DFT results

At the LAK on r2SCAN geometries level, an In atom (neighbours O at 2.07, 2.13, 2.19, 2.22, 2.25 and 2.36 Å; nearest metal Ga at 3.17 Å; 2.63 Å from the defect) at interstitial H (charge +1; as a hydroxyl; nearest metals Zn at 2.4 Å, In at 2.6 Å, In at 2.7 Å, In at 2.8 Å and In at 2.8 Å) in amorphous InGaZnO4 quenched at 3 K/ps (remark: such values missed their lab check, which had only other elements; a learned potential made the glass; the sign means little, as η is near 1) shows a nuclear quadrupole interaction constant C_Q(¹¹⁵In) of -212 MHz and a η_Q of 0.93.